First-principles data

According to PBEsol, intermetallic Mn2Fe5Ni7 [P4/mmm, No. 123] has a bulk modulus of 206 GPa.
At the MACE-MPA-0 (machine-learned potential) level, ordered FeIrMnAl0.75Ga0.25 [P-43m, No. 215] shows a bulk modulus of 172 GPa.
According to PET-OMAD-S (machine-learned potential), intermetallic NbRhAl2 [P4/mmm, No. 123] has a bulk modulus of 163 GPa.
According to SevenNet-0 (machine-learned potential), TaIr3 [R-3m] has a bulk modulus of 319 GPa.